HSE06+D3 predicts that a nanosheet of Sn2TeS6 [P-31m] (2 layers thick) has a cleavage energy of 0.22 J/m2. r²SCAN+D3(BJ) predicts that a nanosheet of BiCuSeTe [R-3m] (1 ML) has a cleavage energy of 0.30 J/m2. rVV10 predicts that a sheet of Hf2SiAsTe2 [P-4m2] (1 layer) has a cleavage energy of 0.46 J/m2. r²SCAN+rVV10 gives a nanosheet of ditin trioxide (Sn2O3) [R-3] (2 layers thick) a cleavage energy of 0.26 J/m2. rVV10 gives a nanosheet of ReWS3Se [Cm] (2 layers thick) a cleavage energy of 0.50 J/m2. rVV10 gives a nanosheet of PtHf3S4Te4 [P2/m] (2 layers thick) a cleavage energy of 0.36 J/m2. r²SCAN+D3(BJ) gives a nanosheet of LiO2Cl [P4_2/ncm] (1 ML) a cleavage energy of 0.33 J/m2. HSE06+D3 predicts that a sheet of SrI2 [R-3m] (2 layers) has a cleavage energy of 0.11 J/m2.